Simulation summary

Task: estimate the r2SCAN meta-GGA result for AlZn2Ag4 (I4/mmm, no. 139).
Answer: cell volume per atom 17 Å³/atom

Q: What does SevenNet-l3i5 (machine-learned potential) give for Al4Ga3InLa2 (Amm2, no. 38) (uniaxial strain ε = -0.8% along [001]) (remark: without LO-TO splitting)?
A: The highest-frequency Γ mode without LO–TO splitting is 273 cm^-1.